Compound; Space group; Case; Theory; Result
wurtzite GaN; P63mc; Li on Ga's site next to P on N's site, charge -2, C3v symmetry, local vibrational mode: the 6th highest of 7, 2-fold degenerate, in a phonon gap; r2SCAN meta-GGA; "share of the mode's kinetic energy (on a nearby Ga, the 3rd highest in share of 5 such) 0.04; share of the mode's kinetic energy (on a nearby Ga, the 4th highest in share of 5 such) 0.04; share of the mode's kinetic energy (on a nearby Ga, the 5th highest in share of 5 such) 0.04"
4H-SiC; -; nitrogen atom occupying a carbon lattice site complexed with a phosphorus atom occupying a silicon lattice site, 4H polytype, charge 0, Cs symmetry, local vibrational mode: the highest of 3, mostly of atoms other than the defect's P and N, in a phonon gap; r2SCAN meta-GGA; "share of the mode's kinetic energy (on a C 1.80 Å from the defect's P, the higher in share of 2 such) 0.36; share of the mode's kinetic energy (on a C 1.80 Å from the defect's P, the lower in share of 2 such) 0.25; share of the mode's kinetic energy (on a Si 2.51 Å from the defect's P) 0.08; share of the mode's kinetic energy (on a Si 2.52 Å from the defect's P) 0.05; share of the mode's kinetic energy (on the defect's P) 0.04"